| Compound | Space group | System | Theory | Result | lab value |
|---|---|---|---|---|---|
| YGaN<sub>2</sub> | P-3m1, no. 164 | - | TASK | onset of strong absorption (10 per μm) 2.571 eV; reflectance at 589 nm 24.97 %; refractive index at 589 nm 2.976; extinction coefficient at 589 nm 0.235; refractive index at 193 nm 2.520; extinction coefficient at 193 nm 1.406 | - |
| 2H-YCuO<sub>2</sub> | - | - | HSE06 hybrid DFT | onset of strong absorption (10 per μm) 4.168 eV; reflectance at 589 nm 11.22 %; refractive index at 589 nm 2.007; extinction coefficient at 589 nm 0.000; refractive index at 193 nm 1.642 | - |
| Y<sub>3</sub>O<sub>4</sub>At | P4/mmm, no. 123 | lattice fixed to that of La<sub>3</sub>O<sub>4</sub>At | HSE06 hybrid DFT | onset of strong absorption (10 per μm) 3.459 eV; reflectance at 589 nm 12.64 %; refractive index at 589 nm 2.103; extinction coefficient at 589 nm 0.000; refractive index at 193 nm 2.248; extinction coefficient at 193 nm 0.940 | - |
| ZnO | P3m1, no. 156 | under uniaxial strain of -1.2% in the [11-20] direction | r2SCAN meta-GGA | onset of strong absorption (10 per μm) 3.046 eV; reflectance at 589 nm 12.50 %; refractive index at 589 nm 2.037; extinction coefficient at 589 nm 0.296; refractive index at 193 nm 2.012; extinction coefficient at 193 nm 0.400 | unstrained ZnO (wurtzite, P63mc): refractive index 2 (300 K) |
| LaAlSe<sub>2</sub> | Cm, no. 8 | at 6 GPa | r2SCAN0 | onset of strong absorption (10 per μm) 2.356 eV; reflectance at 589 nm 34.68 %; refractive index at 589 nm 3.855; extinction coefficient at 589 nm 0.185; refractive index at 193 nm 2.893; extinction coefficient at 193 nm 2.075 | - |
| HgBrI | Cmc2<sub>1</sub>, no. 36 | at 2 GPa | SG4 | onset of strong absorption (10 per μm) 2.571 eV; reflectance at 589 nm 23.97 %; refractive index at 589 nm 2.917; extinction coefficient at 589 nm 0.066; refractive index at 193 nm 1.694; extinction coefficient at 193 nm 1.855 | - |
| Ga<sub>3</sub>AlN<sub>2</sub>P<sub>2</sub> | Pm, no. 6 | - | HSE06 hybrid DFT | onset of strong absorption (10 per μm) 3.278 eV; reflectance at 589 nm 23.85 %; refractive index at 589 nm 2.909; extinction coefficient at 589 nm 0.029; refractive index at 193 nm 2.930; extinction coefficient at 193 nm 2.627 | - |
| CdAs<sub>2</sub> | I4<sub>1</sub>22, no. 98 | (110) biaxial strain, ε = -1% | r2SCAN meta-GGA | onset of strong absorption (10 per μm) 1.903 eV; reflectance at 589 nm 43.55 %; refractive index at 589 nm 4.732; extinction coefficient at 589 nm 0.823; refractive index at 193 nm 1.289; extinction coefficient at 193 nm 2.255 | - |